Computed values

According to scalar-relativistic r2SCAN, an isolated Rb⁰–Ru⁰ atom pair (lowest-lying electronic state obtained) has a highest occupied orbital energy (0.7 Å apart) of -3.50 eV, a highest occupied orbital energy (0.8 Å apart) of -4.17 eV, a highest occupied orbital energy (0.9 Å apart) of -5.07 eV, a highest occupied orbital energy (1 Å apart) of -5.67 eV, a highest occupied orbital energy (1.1 Å apart) of -5.37 eV and a highest occupied orbital energy (1.2 Å apart) of -5.03 eV.